Simulation summary

[HSE06 ΔSCF on r2SCAN+rVV10 geometries] hydroxylated α-Al2O3(0001), with 15.3 bridging OH per nm², Al atom (in C3H8AlO2; bonded to 2 O, and to 3 O of the surface) of the adsorbed product of the step O-AlMe(OiPr)* + H2O → O-Al(OH)(OiPr)* + CH4 (earlier: AlMe2(OiPr) monomer binds at O-H and loses Me as CH4), coverage 0.73 per nm² (remark: its lab check passed, but had no case like this; its calibration, in a metal, may not carry over; the product may have lower forms): Al 2p3/2 core ionization energy (relative to the vacuum level of the surface with no adsorbate, calibrated using one experimental peak) = 77.68 eV